First-principles data

When La2Sb [I4/mmm] is calculated with r²SCAN, the DOS within ~0.2 eV of E_F is 1.220 states/eV per atom.
When LaAu2(10-11) surface [P6/mmm] (slab thickness = 13.5 Å) is calculated with GGA-PBEsol, the DOS within ~0.2 eV of E_F is 0.820 states/eV per atom.